Ir migration by the vacancy mechanism in CoSi2 (space group Fm-3m) (starting from Ir on Si's site and a vacancy of Si, whose lowest pair has Ir moved to Co's site) was studied in PBEsol on r2SCAN geometries (remark: not checked against measurements; the host rearranges differently round the pair and the lone vacancy), where its solute-vacancy binding energy (positive if they attract) equals 0.43 eV.

Be migration by the vacancy mechanism in RuTi (space group Pm-3m) (on Ru's site, paired with a vacancy of Ru) was studied in PBEsol on r2SCAN geometries (remark: not checked against measurements; a structure wasn't relaxed in its final electronic state), where its solute-vacancy binding energy (positive if they attract) equals 0.01 eV.